Relaxed structures from a DFT study of Sc on Hf's site next to W on Hf's site in HfO2 (P21/c)

They can include metastable forms, forms that only their symmetry keeps from distorting, and reference structures, such as a clean host or a free molecule. Many lattices were held, and may come from another functional. Learned potentials proposed many of the starting structures, and made any amorphous part.

A supercell with the defect (46 Hf, 96 O, 1 Sc and 1 W atoms, charge -1, net moment 2 μB), relaxed in HSE06:
144
Lattice="-4.2489 10.3633 -5.2169 4.2489 10.3633 5.2169 11.0918 -5.1816 -5.2374" pbc="T T T"
Sc 7.762 5.376 -8.898
O 6.177 6.52 -7.925
O 6.618 3.815 -7.718
O 6.665 9.028 -7.731
O 8.482 0.867 -7.047
O 8.553 6.049 -6.987
O 3.366 6.052 -7.038
O 8.483 11.241 -7.047
Hf 5.103 4.97 -6.771
Hf 5.094 10.138 -6.765
Hf 7.318 2.388 -6.327
Hf 7.329 7.525 -6.33
Hf 2.193 7.55 -6.306
O 9.017 -1.714 -6.029
O 3.908 3.468 -6.027
O 9.019 3.47 -6.033
O 3.909 8.642 -6.031
O -1.215 8.662 -5.996
O 9.023 8.655 -6.033
O 10.816 -3.895 -5.383
O 10.853 1.264 -5.358
O 10.853 11.611 -5.355
O 5.747 1.259 -5.347
O 0.63 6.43 -5.336
O 5.741 6.434 -5.337
O 10.837 6.44 -5.34
O 0.628 11.615 -5.334
O 5.741 11.621 -5.35
O 6.216 3.928 -5.11
O 1.107 9.102 -5.11
O 6.22 9.108 -5.123
O 8.054 1.722 -4.432
O 2.938 6.898 -4.423
O 8.036 6.913 -4.418
O -2.176 12.091 -4.427
O 2.936 12.083 -4.428
O 8.053 12.083 -4.44
Hf 4.657 2.808 -4.151
Hf 9.756 2.826 -4.174
Hf 4.661 7.988 -4.153
Hf 9.763 7.981 -4.155
Hf 9.78 13.187 -4.154
Hf 9.794 -2.405 -4.145
Hf -0.462 7.991 -4.124
Hf -0.492 13.158 -4.141
Hf 4.65 13.17 -4.148
Hf 6.887 0.215 -3.704
Hf 11.981 0.223 -3.713
Hf 1.76 5.394 -3.693
Hf 6.87 5.401 -3.704
Hf 11.978 5.402 -3.718
Hf 1.757 10.574 -3.692
Hf 6.883 10.582 -3.715
Hf 11.986 10.577 -3.713
Hf 6.873 15.763 -3.701
O 8.598 -0.88 -3.424
O 3.476 4.306 -3.414
O 8.579 4.31 -3.414
O 3.483 9.493 -3.425
O 8.593 9.493 -3.422
O 3.472 14.672 -3.416
O 8.578 14.672 -3.427
O -1.595 9.462 -3.325
O 5.312 1.332 -2.733
O 10.42 1.339 -2.745
O 0.195 6.518 -2.725
O 5.308 6.517 -2.728
O 10.414 6.514 -2.736
O 0.176 11.681 -2.708
O 5.315 11.697 -2.741
O 10.424 11.684 -2.749
O 5.303 16.88 -2.731
O 5.784 -1.337 -2.503
O 0.667 3.844 -2.496
O 5.783 3.846 -2.502
O 10.899 3.849 -2.534
O 0.715 9.036 -2.505
O 5.788 9.027 -2.509
O 10.9 9.022 -2.509
O 0.665 14.199 -2.495
O 5.779 14.211 -2.505
O 2.511 0.875 -1.824
O 7.62 0.869 -1.82
O 2.501 6.055 -1.812
O 7.616 6.053 -1.814
O 12.722 6.056 -1.834
O 2.517 11.246 -1.825
O 7.62 11.237 -1.826
O 2.499 16.422 -1.813
W -0.88 10.145 -1.565
Hf 4.219 -0.219 -1.53
Hf -0.896 4.958 -1.521
Hf 4.217 4.96 -1.528
Hf 9.333 4.967 -1.544
Hf 4.223 10.147 -1.542
Hf 9.34 10.151 -1.543
Hf -0.894 15.327 -1.527
Hf 4.207 15.325 -1.531
Hf 1.323 2.355 -1.064
Hf 6.44 2.372 -1.089
Hf 11.557 2.376 -1.103
Hf 1.32 7.565 -1.094
Hf 6.44 7.556 -1.09
Hf 11.562 7.556 -1.094
Hf 1.309 12.717 -1.084
Hf 6.448 12.74 -1.096
Hf 1.314 17.935 -1.074
O 3.041 3.467 -0.806
O 8.155 3.463 -0.811
O 13.254 3.477 -0.821
O 3.05 8.646 -0.81
O 8.156 8.648 -0.81
O 3.034 13.825 -0.803
O 4.873 6.438 -0.118
O 9.987 6.439 -0.126
O 4.879 11.619 -0.13
O 0.239 3.936 0.117
O 5.35 3.923 0.107
O 10.462 3.928 0.094
O 0.225 9.137 0.058
O 5.355 9.108 0.104
O 10.464 9.109 0.103
O 0.242 14.283 0.117
O 5.35 14.283 0.108
O 0.224 19.452 0.09
O 2.059 6.918 0.798
O 7.183 6.896 0.792
O 12.296 6.9 0.789
O 2.07 12.076 0.793
O 7.191 12.076 0.783
O 2.07 17.261 0.8
Hf 3.782 7.997 1.079
Hf 8.9 7.988 1.072
Hf 3.787 13.169 1.077
Hf 6 5.396 1.523
Hf 6.009 10.581 1.518
O 2.614 4.325 1.802
O 2.606 9.494 1.803
O 7.721 9.481 1.808
O 2.611 14.666 1.809
O 4.439 6.521 2.49
O 4.448 11.692 2.479
O 4.92 9.033 2.711
Hf 3.36 10.154 3.704
